Relaxed structures from a DFT study of these cases:
- Al on Ga's site with added H near the interface of amorphous Al2O3 on β-Ga2O3(-201)
- Al on Ga's site near the interface of amorphous Al2O3 on β-Ga2O3(-201)

They can include metastable forms and reference structures, such as a clean host or a free molecule. Learned potentials proposed many of the starting structures, and made any amorphous part.

A periodic cell (Al49Ga59HO162, charge +1), relaxed in r2SCAN:
271
Lattice="10.5862 0 0 0.3246 10.5813 0 0 0 25.3893" pbc="T T T"
Al 0.458 9.936 0.025
Ga 5.969 8.68 0.124
Ga 3.677 6.658 0.214
Ga 9.877 2.258 0.345
Ga 7.826 0.143 0.417
Ga 1.687 4.237 0.439
O 3.374 4.857 0.829
O 5.444 6.943 0.792
O 7.6 9.078 1.044
O 0.981 2.676 1.092
O 0.394 5.516 1.077
O 4.762 9.951 1.106
O 9.589 0.47 1.18
O 3.88 1.912 1.24
O 6.205 4.018 1.164
O 8.384 6.133 1.166
O 6.65 1.43 1.271
O 2.61 7.689 1.287
O 10.485 8.491 1.311
O 1.847 10.43 1.315
O 8.815 3.383 1.419
Ga 6.456 5.882 2.019
Ga 4.339 3.76 2.085
Ga 2.077 1.601 2.228
Ga 1.037 7.183 2.238
Ga 8.689 8.023 2.183
Ga 3.212 9.275 2.16
Ga 5.07 0.789 2.414
Ga 7.27 2.895 2.481
Ga 9.383 4.944 2.476
Ga 10.84 10.112 2.625
O 4.941 5.305 3.137
O 2.767 3.205 3.175
O 7.122 7.355 3.165
O 3.316 0.384 3.297
O 5.504 2.523 3.339
O 9.893 6.714 3.26
O 7.668 4.635 3.363
O 2.067 6.033 3.437
O 4.282 8.191 3.426
O 1.487 8.831 3.405
O 0.63 1.073 3.494
O 9.26 9.443 3.463
O 6.448 10.257 3.523
O 8.319 1.77 3.615
O 10.518 3.934 3.584
Ga 3.782 6.495 3.947
Ga 5.985 8.533 4.011
Ga 10.009 2.263 4.145
Ga 1.66 4.356 4.068
Ga 7.793 0.099 4.152
Ga 3.188 0.526 5.146
Ga 9.751 6.889 5.123
Ga 5.376 2.647 5.19
Ga 7.562 4.772 5.205
Ga 1.377 8.961 5.238
O 4.883 0.965 5.734
O 9.261 5.22 5.744
O 7.061 3.096 5.775
O 0.841 7.29 5.751
O 3.057 9.443 5.761
O 1.499 4.494 5.942
O 3.666 6.606 5.867
O 5.856 8.706 5.905
O 7.68 0.263 5.999
O 2.062 1.719 5.969
O 9.869 2.398 5.999
O 4.229 3.837 5.964
O 6.414 5.958 5.968
O 8.606 8.059 5.952
O 10.791 10.17 5.985
Ga 4.852 5.384 6.94
Ga 1.901 6.239 6.94
Ga 4.096 8.352 6.925
Ga 0.5 1.14 6.977
Ga 8.106 2.029 7.006
Ga 2.678 3.249 6.973
Ga 10.291 4.149 6.983
Ga 7.057 7.494 6.956
Ga 9.229 9.594 6.978
Ga 6.25 10.483 6.97
O 9.313 0.783 8.001
O 6.546 1.447 8.014
O 0.919 2.908 7.994
O 8.73 3.575 8.021
O 3.11 5.036 7.997
O 0.363 5.66 8.022
O 5.267 7.123 7.986
O 2.53 7.778 7.963
O 7.454 9.231 7.989
O 4.718 9.879 7.998
O 1.534 0.077 8.224
O 3.712 2.199 8.23
O 8.079 6.437 8.234
O 10.261 8.534 8.225
O 5.857 4.36 8.28
Ga 1.378 8.968 8.747
Ga 3.238 0.504 8.754
Ga 5.403 2.65 8.781
Ga 7.576 4.766 8.795
Ga 9.782 6.853 8.782
Ga 9.185 0.924 9.848
Ga 0.785 3.053 9.845
Ga 2.929 5.183 9.834
Ga 5.144 7.304 9.822
Ga 7.34 9.369 9.843
O 0.295 1.371 10.406
O 2.481 3.499 10.418
O 6.834 7.697 10.434
O 9.026 9.822 10.412
O 3.108 0.63 10.626
O 8.028 2.122 10.629
O 10.221 4.257 10.628
O 4.577 5.685 10.594
O 1.258 9.091 10.621
O 6.167 10.565 10.606
O 5.293 2.785 10.656
O 7.463 4.898 10.673
O 1.853 6.407 10.701
O 9.674 7.006 10.659
O 3.937 8.414 10.657
Ga 1.339 0.294 11.611
Ga 6.478 1.515 11.638
Ga 3.53 2.402 11.644
Al 2.361 7.965 11.621
Ga 10.069 8.753 11.644
Ga 4.627 9.972 11.623
Ga 8.676 3.659 11.651
Ga 5.744 4.484 11.714
Ga 0.268 5.779 11.68
Ga 7.899 6.636 11.694
H 3.982 6.314 11.849
O 1.988 1.8 12.635
O 10.703 10.29 12.614
O 4.724 1.161 12.701
O 6.942 3.295 12.744
O 4.146 3.936 12.674
O 6.34 6.055 12.707
O 3.578 6.727 12.72
O 8.538 8.175 12.666
O 2.847 9.529 12.655
O 7.519 0.448 12.826
O 9.711 2.579 12.823
O 1.302 4.671 12.846
O 9.135 5.433 12.763
O 0.777 7.566 12.762
O 5.687 8.906 12.83
Ga 9.215 0.902 13.348
Ga 0.812 2.987 13.389
Ga 7.379 9.36 13.418
Ga 2.956 5.052 13.497
Ga 5.251 7.277 13.511
Al 2.789 9.742 14.426
Al 4.665 1.223 14.511
Al 6.894 3.39 14.55
Al 9.139 5.511 14.592
Al 0.576 7.656 14.588
O 4.447 10.161 14.919
O 6.294 1.766 14.988
O 1.297 0.261 15.124
O 8.557 3.887 15.064
O 0.196 5.987 15.094
O 2.195 8.224 15.138
O 9.084 0.987 15.178
O 0.749 2.939 15.215
O 5.674 4.548 15.217
O 3.525 2.334 15.34
O 2.91 5.105 15.279
O 8.002 6.689 15.305
O 5.305 7.37 15.328
O 7.257 9.491 15.252
O 9.993 8.762 15.382
Al 1.857 1.726 16.008
Al 6.44 6.085 15.961
Al 7.302 0.689 16.118
Al 4.08 3.905 16.117
Al 9.642 2.749 16.214
Al 5.557 9.073 16.174
Al 10.498 10.364 16.17
Al 8.465 8.3 16.43
Al 1.352 5.17 16.457
O 7.968 2.274 17.045
Al 2.345 8.319 16.964
O 5.638 0.14 17.05
O 0.111 1.388 17.111
O 10.479 4.188 17.185
O 3.951 9.062 17.249
O 8.72 10.204 17.227
O 1.5 6.794 17.334
O 6.737 8.069 17.328
O 2.655 4.18 17.418
O 6.945 5.243 17.41
O 1.046 9.475 17.431
O 2.606 1.048 17.54
O 5.096 3.516 17.668
O 9.312 7.191 17.698
Al 4.092 0.153 17.923
Al 6.981 3.399 18.102
Al 1.076 0.44 18.286
Al 8.23 5.932 18.38
Al 3.807 4.111 18.729
Al 0.331 7.416 18.697
Al 7.792 0.522 18.83
Al 10.225 4.093 18.923
O 8.473 4.237 18.992
Al 6.621 8.255 19.114
O 6.626 1.901 19.162
O 10.701 5.74 19.554
O 2.098 7.9 19.612
O 4.369 0.438 19.668
O 4.17 5.559 19.658
O 7.486 6.797 19.724
O 4.918 8.334 19.708
O 7.543 9.617 19.702
O 9.147 0.68 19.886
O 0.474 2.858 19.85
O 10.297 8.58 19.92
O 1.169 0.164 19.952
O 3.486 2.929 19.998
Al 3.602 7.171 20.118
Al 5.217 2.059 20.282
Al 1.942 3.057 20.826
Al 4.412 9.707 20.799
Al 10.529 1.265 20.906
Al 1.229 9.097 20.851
Al 9.055 9.594 20.873
O 5.814 3.713 20.963
Al 5.028 5.292 21.339
Al 0.326 5.813 21.307
Al 7.986 6.488 21.403
O 1.663 4.65 21.669
O 9.241 5.231 21.839
O 4.084 6.854 21.801
O 2.912 9.416 21.767
O 8.644 8.026 21.929
O 10.599 10.232 21.921
O 5.396 1.468 21.978
O 1.57 1.812 21.957
O 0.905 7.318 21.998
O 6.405 6.232 22.077
O 5.543 9.309 22.086
O 9.496 2.204 22.236
O 8.142 10.545 22.315
Al 6.158 0.061 22.75
Al 5.607 3.129 22.764
O 4.287 4.399 22.762
Al 5.48 7.634 22.83
Al 8.891 3.729 22.899
Al 9.258 0.642 23.215
Al 2.647 4.751 23.172
O 7.191 3.7 23.491
Al 3.1 9.402 23.559
Al 1.736 1.711 23.682
Al 0.976 7.364 23.733
Al 8.623 8.284 23.68
O 6.915 7.955 23.997
O 3.053 0.523 24.104
O 2.06 3.399 24.154
O 2.189 6.123 24.218
O 9.863 7.034 24.241
O 4.264 8.149 24.192
O 1.522 8.946 24.264
O 0.234 1.022 24.362
O 5.269 2.414 24.411
O 9.751 4.137 24.416
O 9.407 9.723 24.406
O 6.2 10.493 24.507
O 8.255 1.67 24.681
Al 4.487 0.968 25.145
Al 6.818 2.88 25.146
Al 9.579 5.652 25.299

A periodic cell (Al49Ga59HO162, charge +1), relaxed in r2SCAN:
271
Lattice="10.5862 0 0 0.3246 10.5813 0 0 0 25.3893" pbc="T T T"
Al 0.455 9.933 0.023
Ga 5.966 8.677 0.121
Ga 3.673 6.656 0.209
Ga 9.874 2.255 0.341
Ga 7.823 0.139 0.415
Ga 1.684 4.235 0.435
O 3.37 4.855 0.828
O 5.441 6.94 0.791
O 7.595 9.075 1.044
O 0.978 2.675 1.092
O 0.389 5.513 1.076
O 4.759 9.948 1.105
O 9.586 0.467 1.179
O 3.877 1.909 1.239
O 6.203 4.013 1.162
O 8.38 6.129 1.164
O 6.648 1.426 1.271
O 2.608 7.686 1.287
O 10.48 8.489 1.31
O 1.843 10.428 1.313
O 8.814 3.378 1.419
Ga 6.455 5.878 2.014
Ga 4.337 3.756 2.081
Ga 2.074 1.599 2.225
Ga 1.033 7.181 2.235
Ga 8.686 8.02 2.181
Ga 3.209 9.273 2.156
Ga 5.07 0.785 2.411
Ga 7.269 2.89 2.479
Ga 9.382 4.938 2.473
Ga 10.836 10.11 2.623
O 4.94 5.301 3.133
O 2.766 3.201 3.175
O 7.12 7.351 3.164
O 3.315 0.383 3.295
O 5.504 2.519 3.339
O 9.889 6.71 3.258
O 7.667 4.63 3.363
O 2.062 6.03 3.434
O 4.279 8.191 3.424
O 1.483 8.83 3.404
O 0.627 1.07 3.495
O 9.258 9.44 3.464
O 6.447 10.256 3.524
O 8.317 1.767 3.619
O 10.514 3.93 3.585
Ga 3.779 6.493 3.934
Ga 5.984 8.531 4.006
Ga 10.008 2.259 4.15
Ga 1.657 4.352 4.063
Ga 7.792 0.095 4.157
Ga 3.187 0.526 5.142
Ga 9.749 6.887 5.119
Ga 5.379 2.639 5.189
Ga 7.567 4.765 5.203
Ga 1.369 8.966 5.235
O 4.881 0.96 5.737
O 9.264 5.22 5.748
O 0.838 7.292 5.745
O 7.059 3.095 5.782
O 3.053 9.444 5.755
O 1.498 4.49 5.938
O 3.667 6.602 5.856
O 5.857 8.704 5.9
O 7.68 0.261 6.004
O 2.059 1.713 5.971
O 9.868 2.396 6.005
O 4.232 3.83 5.962
O 6.419 5.953 5.965
O 8.611 8.059 5.954
O 10.787 10.173 5.987
Ga 4.856 5.378 6.926
Ga 1.9 6.24 6.92
Ga 7.064 7.491 6.949
Ga 4.093 8.352 6.904
Ga 0.501 1.134 6.987
Ga 8.106 2.028 7.011
Ga 2.677 3.241 6.967
Ga 10.29 4.146 6.987
Ga 9.234 9.592 6.988
Ga 6.252 10.483 6.975
O 9.313 0.782 8.008
O 6.542 1.452 8.018
O 0.918 2.904 7.997
O 8.724 3.578 8.025
O 3.109 5.035 7.976
O 0.374 5.656 8.028
O 5.267 7.123 7.964
O 2.538 7.769 7.961
O 7.457 9.231 7.992
O 4.72 9.868 8.003
O 1.539 0.063 8.228
O 3.715 2.195 8.229
O 8.082 6.433 8.233
O 10.274 8.528 8.229
O 5.84 4.376 8.302
Ga 3.241 0.5 8.76
Ga 5.4 2.655 8.791
Ga 7.571 4.768 8.805
Ga 9.785 6.85 8.788
Ga 1.391 8.954 8.776
Ga 2.829 5.194 9.78
Ga 5.141 7.406 9.768
Ga 7.355 9.379 9.849
Ga 9.19 0.921 9.858
Ga 0.777 3.041 9.851
O 0.303 1.36 10.409
O 2.476 3.508 10.399
O 6.828 7.704 10.414
O 9.039 9.818 10.415
O 3.117 0.648 10.629
O 8.034 2.121 10.639
O 10.217 4.257 10.623
O 4.533 5.734 10.556
O 3.932 8.445 10.645
O 1.273 9.076 10.645
O 6.171 10.573 10.602
O 5.304 2.799 10.668
O 7.449 4.89 10.686
O 1.828 6.418 10.69
O 9.659 6.999 10.661
H 4.156 6.133 11.401
Ga 1.348 0.289 11.625
Ga 6.486 1.505 11.645
Ga 3.53 2.427 11.65
Ga 4.626 9.994 11.635
Ga 8.691 3.657 11.662
Ga 0.252 5.785 11.691
Ga 7.878 6.641 11.698
Al 2.395 7.936 11.676
Ga 10.08 8.748 11.657
Ga 5.784 4.447 11.783
O 1.993 1.818 12.629
O 4.133 3.987 12.644
O 10.704 10.292 12.62
O 4.73 1.179 12.705
O 6.297 6.073 12.68
O 8.527 8.174 12.657
O 2.849 9.557 12.662
O 7.524 0.439 12.83
O 9.728 2.58 12.828
O 6.963 3.279 12.774
O 1.302 4.685 12.837
O 9.118 5.428 12.765
O 3.503 6.81 12.771
O 0.751 7.565 12.77
O 5.682 8.913 12.82
Ga 9.219 0.904 13.354
Ga 0.829 3.006 13.399
Ga 7.368 9.35 13.423
Ga 2.955 5.157 13.466
Ga 5.157 7.288 13.479
Al 2.787 9.743 14.436
Al 4.666 1.217 14.517
Al 6.908 3.374 14.582
Al 9.139 5.509 14.596
Al 0.571 7.656 14.597
O 4.448 10.157 14.92
O 6.295 1.754 14.994
O 1.296 0.266 15.128
O 8.567 3.885 15.071
O 0.195 5.985 15.094
O 2.182 8.233 15.149
O 9.084 0.987 15.183
O 0.752 2.942 15.223
O 5.677 4.539 15.206
O 3.527 2.326 15.34
O 2.899 5.088 15.261
O 8.004 6.689 15.3
O 5.312 7.375 15.307
O 7.258 9.489 15.256
O 9.987 8.764 15.386
Al 6.434 6.087 15.937
Al 1.86 1.728 16.011
Al 7.301 0.681 16.123
Al 4.071 3.907 16.099
Al 9.645 2.748 16.219
Al 5.554 9.063 16.169
Al 10.496 10.365 16.173
Al 1.355 5.164 16.448
Al 8.46 8.298 16.428
O 7.962 2.278 17.038
Al 2.34 8.316 16.97
O 5.637 0.133 17.053
O 0.108 1.389 17.117
O 10.477 4.188 17.187
O 3.948 9.057 17.249
O 8.717 10.206 17.234
O 1.496 6.789 17.334
O 6.736 8.068 17.327
O 2.652 4.175 17.411
O 6.938 5.245 17.393
O 1.042 9.475 17.436
O 2.606 1.045 17.542
O 5.093 3.516 17.659
O 9.307 7.189 17.696
Al 4.09 0.147 17.921
Al 6.973 3.4 18.095
Al 1.075 0.44 18.287
Al 8.217 5.933 18.368
Al 3.805 4.108 18.72
Al 0.324 7.411 18.694
Al 7.784 0.518 18.833
Al 10.216 4.095 18.923
O 8.463 4.24 18.986
Al 6.616 8.253 19.111
O 6.621 1.901 19.158
O 10.696 5.739 19.555
O 2.096 7.899 19.61
O 4.365 0.435 19.667
O 4.165 5.554 19.655
O 7.479 6.793 19.72
O 4.913 8.331 19.707
O 7.537 9.614 19.705
O 9.139 0.677 19.89
O 0.465 2.859 19.852
O 10.294 8.577 19.919
O 1.163 0.163 19.953
O 3.482 2.928 19.992
Al 3.598 7.167 20.114
Al 5.212 2.056 20.279
Al 1.937 3.055 20.82
Al 1.225 9.096 20.848
Al 4.407 9.703 20.797
Al 10.524 1.264 20.905
Al 9.051 9.589 20.871
O 5.81 3.709 20.962
Al 5.024 5.288 21.335
Al 0.322 5.81 21.306
Al 7.981 6.484 21.396
O 1.659 4.647 21.668
O 9.237 5.227 21.838
O 4.079 6.85 21.799
O 2.907 9.414 21.766
O 8.64 8.021 21.926
O 10.595 10.229 21.921
O 5.393 1.465 21.976
O 1.567 1.811 21.955
O 0.902 7.315 21.998
O 6.401 6.229 22.074
O 5.536 9.305 22.087
O 9.491 2.2 22.237
O 8.137 10.538 22.318
Al 6.153 0.058 22.748
Al 5.603 3.126 22.761
O 4.284 4.397 22.762
Al 5.476 7.63 22.826
Al 8.887 3.726 22.897
Al 9.254 0.637 23.213
Al 2.644 4.748 23.169
O 7.188 3.696 23.49
Al 3.096 9.399 23.557
Al 1.733 1.709 23.678
Al 0.972 7.361 23.732
Al 8.619 8.281 23.675
O 6.911 7.952 23.995
O 3.049 0.52 24.103
O 2.057 3.396 24.153
O 2.184 6.119 24.218
O 9.859 7.032 24.24
O 4.259 8.144 24.191
O 1.519 8.942 24.264
O 0.231 1.02 24.361
O 5.266 2.412 24.41
O 9.747 4.133 24.416
O 9.403 9.72 24.406
O 6.196 10.49 24.506
O 8.251 1.666 24.681
Al 4.482 0.966 25.142
Al 6.815 2.876 25.143
Al 9.574 5.65 25.296

A periodic cell (Al49Ga59HO162, charge +1), relaxed in r2SCAN:
271
Lattice="10.5862 0 0 0.3246 10.5813 0 0 0 25.3893" pbc="T T T"
Al 0.46 9.932 0.025
Ga 5.971 8.678 0.122
Ga 3.679 6.655 0.213
Ga 9.878 2.254 0.345
Ga 7.828 0.142 0.417
Ga 1.689 4.233 0.44
O 3.377 4.854 0.824
O 5.447 6.94 0.787
O 7.603 9.075 1.039
O 0.983 2.671 1.089
O 0.398 5.514 1.074
O 4.764 9.948 1.104
O 9.591 0.466 1.178
O 3.881 1.908 1.239
O 6.206 4.017 1.162
O 8.389 6.134 1.164
O 6.651 1.429 1.267
O 2.612 7.687 1.285
O 10.488 8.489 1.309
O 1.849 10.426 1.313
O 8.816 3.383 1.414
Ga 6.457 5.881 2.019
Ga 4.34 3.758 2.085
Ga 2.079 1.598 2.227
Ga 1.041 7.18 2.239
Ga 8.692 8.02 2.182
Ga 3.215 9.271 2.161
Ga 5.072 0.787 2.413
Ga 7.271 2.895 2.48
Ga 9.385 4.943 2.475
Ga 10.844 10.108 2.625
O 4.942 5.304 3.135
O 2.768 3.204 3.171
O 7.123 7.355 3.161
O 3.319 0.38 3.297
O 5.505 2.521 3.337
O 9.898 6.712 3.26
O 7.669 4.635 3.361
O 2.071 6.031 3.437
O 4.285 8.187 3.427
O 1.491 8.827 3.406
O 0.632 1.071 3.491
O 9.262 9.441 3.458
O 6.451 10.254 3.519
O 8.324 1.765 3.606
O 10.522 3.931 3.579
Ga 3.786 6.492 3.954
Ga 5.988 8.531 4.012
Ga 7.796 0.097 4.148
Ga 10.012 2.261 4.141
Ga 1.663 4.354 4.069
Ga 3.194 0.52 5.148
Ga 9.759 6.884 5.125
Ga 5.378 2.647 5.191
Ga 7.563 4.771 5.205
Ga 1.386 8.953 5.24
O 4.889 0.962 5.733
O 9.265 5.215 5.743
O 7.071 3.088 5.763
O 0.849 7.283 5.757
O 3.065 9.437 5.767
O 1.499 4.491 5.941
O 3.669 6.604 5.874
O 5.861 8.707 5.904
O 7.687 0.258 5.993
O 2.068 1.715 5.968
O 9.875 2.392 5.994
O 4.229 3.839 5.957
O 6.414 5.96 5.96
O 8.611 8.053 5.95
O 10.799 10.164 5.981
Ga 4.856 5.382 6.948
Ga 4.104 8.346 6.938
Ga 0.505 1.136 6.971
Ga 8.111 2.025 7.001
Ga 2.683 3.251 6.973
Ga 10.298 4.145 6.98
Ga 1.909 6.232 6.953
Ga 7.057 7.49 6.956
Ga 9.235 9.591 6.972
Ga 6.256 10.478 6.967
O 9.32 0.778 7.996
O 6.556 1.435 8.011
O 0.925 2.903 7.991
O 8.744 3.566 8.018
O 3.11 5.029 8.004
O 0.367 5.656 8.026
O 5.277 7.125 7.993
O 2.537 7.774 7.976
O 7.461 9.227 7.986
O 4.723 9.877 8.002
O 1.536 0.075 8.223
O 3.719 2.196 8.225
O 5.89 4.328 8.23
O 8.084 6.433 8.229
O 10.265 8.534 8.224
Ga 3.241 0.504 8.745
Ga 1.38 8.967 8.747
Ga 5.412 2.641 8.773
Ga 7.586 4.759 8.786
Ga 9.784 6.852 8.775
Ga 9.193 0.919 9.842
Ga 0.794 3.05 9.839
Ga 7.347 9.364 9.838
Ga 2.986 5.166 9.865
Ga 5.164 7.251 9.852
O 0.303 1.366 10.404
O 2.487 3.482 10.421
O 6.855 7.693 10.436
O 9.035 9.816 10.411
O 4.673 5.589 10.472
O 3.116 0.609 10.62
O 8.037 2.116 10.623
O 5.297 2.763 10.645
O 10.234 4.251 10.629
O 1.281 9.069 10.623
O 6.177 10.557 10.608
O 7.487 4.897 10.662
O 9.699 7 10.655
O 3.975 8.352 10.734
O 1.918 6.372 10.779
Ga 1.346 0.286 11.603
Ga 6.484 1.518 11.631
Ga 3.538 2.39 11.633
Ga 8.678 3.657 11.642
Al 2.391 7.944 11.634
Ga 10.082 8.749 11.64
Ga 4.641 9.965 11.62
Ga 5.729 4.503 11.67
Ga 0.28 5.768 11.678
Ga 7.914 6.632 11.683
O 1.996 1.793 12.638
O 4.15 3.949 12.65
O 10.707 10.29 12.613
O 4.726 1.165 12.699
O 6.935 3.303 12.725
O 6.33 6.054 12.683
O 8.548 8.171 12.668
O 2.841 9.55 12.657
O 7.522 0.452 12.826
O 9.71 2.581 12.822
O 9.133 5.433 12.758
O 0.758 7.575 12.769
O 5.699 8.92 12.841
O 1.294 4.665 12.859
O 3.397 6.92 13.16
Ga 9.218 0.903 13.344
Ga 0.813 2.977 13.386
Ga 7.393 9.362 13.416
Ga 2.965 5.034 13.468
Ga 5.271 7.275 13.477
H 2.994 7.313 14.005
Al 2.778 9.793 14.416
Al 4.665 1.229 14.506
Al 6.885 3.397 14.528
Al 9.131 5.509 14.584
Al 0.523 7.668 14.58
O 4.436 10.171 14.917
O 6.291 1.774 14.983
O 1.28 0.271 15.135
O 8.545 3.889 15.057
O 0.183 5.997 15.09
O 2.198 8.221 15.101
O 9.08 0.996 15.177
O 0.74 2.942 15.215
O 5.665 4.551 15.206
O 3.519 2.334 15.338
O 2.892 5.081 15.266
O 8 6.692 15.3
O 5.32 7.38 15.314
O 7.26 9.499 15.252
O 9.981 8.779 15.389
Al 6.436 6.084 15.947
Al 1.849 1.738 16.016
Al 7.297 0.699 16.115
Al 4.072 3.906 16.111
Al 9.631 2.754 16.208
Al 5.561 9.075 16.164
Al 10.48 10.38 16.182
Al 1.346 5.163 16.445
Al 8.453 8.307 16.435
O 5.633 0.145 17.042
O 7.963 2.279 17.043
Al 2.343 8.322 16.974
O 0.105 1.396 17.119
O 10.471 4.192 17.179
O 3.948 9.062 17.237
O 8.718 10.215 17.229
O 1.496 6.797 17.314
O 6.739 8.082 17.33
O 2.646 4.178 17.418
O 6.937 5.249 17.402
O 1.047 9.48 17.421
O 2.603 1.049 17.539
O 5.091 3.519 17.661
O 9.308 7.193 17.694
Al 4.09 0.155 17.918
Al 6.975 3.404 18.096
Al 1.074 0.444 18.287
Al 8.223 5.935 18.373
Al 3.803 4.112 18.726
Al 0.326 7.413 18.693
Al 7.79 0.528 18.832
Al 10.22 4.093 18.919
O 8.468 4.242 18.985
Al 6.621 8.26 19.115
O 6.622 1.905 19.157
O 10.704 5.74 19.549
O 2.1 7.901 19.594
O 4.368 0.439 19.662
O 4.168 5.56 19.653
O 7.484 6.8 19.721
O 4.915 8.338 19.7
O 7.543 9.622 19.701
O 0.473 2.86 19.847
O 9.149 0.683 19.884
O 10.298 8.581 19.913
O 1.169 0.162 19.95
O 3.484 2.929 19.994
Al 3.601 7.172 20.113
Al 5.215 2.061 20.28
Al 1.94 3.058 20.823
Al 1.228 9.097 20.848
Al 4.412 9.709 20.795
Al 10.529 1.266 20.907
Al 9.055 9.595 20.872
O 5.812 3.714 20.959
Al 5.027 5.293 21.336
Al 0.325 5.812 21.304
Al 7.985 6.489 21.4
O 1.663 4.65 21.667
O 9.241 5.231 21.833
O 4.085 6.856 21.795
O 2.912 9.414 21.762
O 8.645 8.027 21.925
O 10.599 10.23 21.917
O 5.396 1.468 21.974
O 1.57 1.812 21.954
O 0.908 7.32 21.99
O 6.404 6.233 22.073
O 5.545 9.309 22.08
O 9.496 2.204 22.234
O 8.142 10.546 22.313
Al 6.159 0.061 22.748
Al 5.607 3.129 22.762
O 4.287 4.399 22.759
Al 5.481 7.635 22.827
Al 8.891 3.729 22.898
Al 9.258 0.641 23.216
Al 2.647 4.75 23.171
O 7.192 3.698 23.488
Al 3.101 9.401 23.556
Al 1.736 1.71 23.68
Al 0.978 7.363 23.728
Al 8.625 8.282 23.678
O 6.916 7.955 23.993
O 3.054 0.522 24.1
O 2.06 3.397 24.152
O 2.191 6.124 24.213
O 9.866 7.032 24.236
O 4.265 8.148 24.187
O 1.523 8.945 24.259
O 0.235 1.02 24.359
O 5.27 2.413 24.409
O 9.753 4.138 24.411
O 9.409 9.722 24.403
O 6.199 10.491 24.503
O 8.257 1.667 24.678
Al 4.488 0.966 25.144
Al 6.819 2.878 25.146
Al 9.583 5.652 25.297
